Calculated properties

## antiperovskite CNi$_3$Zn
DFT-r2SCAN results
magnetic moment: 0.00 Bohr magnetons per atom

## tetragonal Fe$_2$Mn$_2$O$_{13}$Sr$_6$ in P4/mmm, #123
r2SCAN+U results
magnetic moment: 0.00 Bohr magnetons per atom

## monoclinic Ca$_2$O$_{16}$RbTh$_2$Ti$_4$V in C2/c, #15
DFT-r2SCAN results
magnetic moment: 0.00 Bohr magnetons per atom

## orthorhombic BeN$_2$Sn in Pna2$_1$, #33
r2SCAN+rVV10 results
magnetic moment: 0.00 Bohr magnetons per atom

## tetragonal Al$_{33}$Co$_{13}$Ti$_{12}$Zn in P4/mmm, #123
DFT-r2SCAN results
magnetic moment: 0.00 Bohr magnetons per atom

## cubic rubidium magnesium trichloride
r2SCAN+rVV10 results
magnetic moment: 0.00 Bohr magnetons per atom

## orthorhombic FLa$_4$N$_3$ in Cmmm, #65
DFT-r2SCAN results
magnetic moment: 0.00 Bohr magnetons per atom

## Co5MnAu6O12 in C2/m
DFT-HSE06 results
remark: the magnetic order is undecided
magnetic moment: 0.17 Bohr magnetons per atom

## Zr3TiSn4O12 in R-3
DFT-r2SCAN results
magnetic moment: 0.00 Bohr magnetons per atom

## cubic IrNi$_6$Pd in Fm$\bar{3}$m, #225
DFT-r2SCAN results
magnetic moment: 0.78 Bohr magnetons per atom

## monoclinic CaGa$_2$Li$_2$N$_4$Sr in P2$_1$/c, #14
DFT-r2SCAN results
magnetic moment: 0.00 Bohr magnetons per atom

## rhombohedral BiCTi$_2$ in R$\bar{3}$m, #166
DFT-r2SCAN results
remark: the magnetic order is undecided
magnetic moment: 0.07 Bohr magnetons per atom